rev-vdW-DF2 predicts that the reaction Al(CH3)2ClF* → Al(CH3)2F* + Cl* on Al-terminated D023-ZrAl3(110) (remark: the barrier may be too low, as DFT didn't follow the whole path) has a Al-Cl distance in the transition state (breaking bond) of 2.94 Å, a magnitude of the transition state's imaginary frequency (rigid slab) of 35 cm-1, a net Bader charge on the adsorbate in the transition state of -1.11 e and a zero-point correction to the forward barrier of -0.01 eV.

rev-vdW-DF2 predicts that Cl loss from adsorbed AlCl3 to give AlCl2* and Cl* on the Al/Ir termination of IrAl(110) after preadsorption of 2.9 CH2CHCH2/nm² (periodic surface cell of 1.02 square nanometres) (remark: the saddle has no imaginary mode on a rigid slab) has a Al-Cl distance in the transition state (breaking bond) of 3.52 Å, a net Bader charge on the adsorbate in the transition state of -0.02 e and a zero-point correction to the forward barrier of -0.01 eV.

rev-vdW-DF2 predicts that the reaction Al(CH3)2Cl* → Al(CH3)2* + Cl* on Al-terminated θ-CuAl2(001) precovered with 2.2 Me-amd per nm² (1.83 nm² cell, Me-amd: N,N'-dimethylacetamidinate) (remark: the layer has a lower arrangement that the search missed; counts from the reactant's rearranged layer; the top may be too high, as its layer is in a higher form than the reactant's) has a Al-Cl distance in the transition state (breaking bond) of 3.00 Å, a magnitude of the transition state's imaginary frequency (rigid slab) of 76 cm-1, a net Bader charge on the adsorbate in the transition state of -0.83 e and a zero-point correction to the forward barrier of -0.03 eV.

rev-vdW-DF2 gives Al(CH3)2Cl* → Al(CH3)2* + Cl* on the Al-terminated RuAl(100) surface with 6.5 CH3/nm² preadsorbed (periodic surface cell of 1.07 square nanometres) (remark: the saddle has no imaginary mode on a rigid slab; the layer rearranges into a higher form than its reference, and a lower one may exist) a Al-Cl distance in the transition state (breaking bond) of 3.14 Å, a net Bader charge on the adsorbate in the transition state of -0.38 e and a zero-point correction to the forward barrier of 0.05 eV.

rev-vdW-DF2 gives the reaction AlCl3* → AlCl2* + Cl* on Al/Rh-terminated RhAl(110) precovered with 15.8 Rh per nm² (1.01 nm² cell) a Al-Cl distance in the transition state (breaking bond) of 2.51 Å, a magnitude of the transition state's imaginary frequency (rigid slab) of 62 cm-1, a net Bader charge on the adsorbate in the transition state of 0.23 e and a zero-point correction to the forward barrier of -0.01 eV.

rev-vdW-DF2 gives the reaction Al(dmap)Cl2* → Al(dmap)Cl* + Cl* on Al-terminated Ni2Al3(10-11) (dmap: 1-dimethylamino-2-propoxide) a Al-Cl distance in the transition state (breaking bond) of 2.86 Å, a magnitude of the transition state's imaginary frequency (rigid slab) of 34 cm-1, a net Bader charge on the adsorbate in the transition state of -1.30 e and a zero-point correction to the forward barrier of -0.02 eV.